## LiNbO3-type LiTaO3, Sc_Li
DD-RSH-CAM results
shortest Sc–O separation, defect charge +2: 2.06 Å
distance of the Sc atom from the lattice site, charge +2: 0.03 Å
shortest Sc–O separation, defect charge +1: 2.06 Å
distance of the Sc atom from the lattice site, charge +1: 0.10 Å

## Dy2O3 [Ia-3, #206], Sc_Dy, at the 8a Wyckoff position with 6 O nearest neighbours, average distance 2.28 Å
HSE06 results
shortest Sc–O separation, defect charge 0: 2.15 Å
distance of the Sc atom from the lattice site, charge 0: 0.00 Å

## tetragonal BaTiO3 [P4mm, #99], Sc_Ti
r2SCAN results
remark: the perfect host is probably unstable at 0 K
shortest Sc–O separation, defect charge +1: 2.02 Å
distance of the Sc atom from the lattice site, charge +1: 0.05 Å